ordered ZrSe0.5S1.5 (No. 12), absolute temperature 300 K by r2SCAN+rVV10 → frequency below which phonons contribute 50% of κ_L in 100 nm grains 65 1/cm, frequency below which phonons contribute 90% of κ_L in 100 nm grains 129 1/cm
AgPt2Se3 (No. 164), absolute temperature 600 K by r2SCAN meta-GGA → frequency below which phonons contribute 50% of κ_L in 100 nm grains 39 1/cm, frequency below which phonons contribute 90% of κ_L in 100 nm grains 154 1/cm
CsYbS2 (No. 194), absolute temperature 600 K by r2SCAN+rVV10 → frequency below which phonons contribute 50% of κ_L in 100 nm grains 63 1/cm, frequency below which phonons contribute 90% of κ_L in 100 nm grains 102 1/cm
PbSnS3 (Pnma), at 600 K by r2SCAN+rVV10 → frequency below which phonons contribute 50% of κ_L in 100 nm grains 43 1/cm, frequency below which phonons contribute 90% of κ_L in 100 nm grains 144 1/cm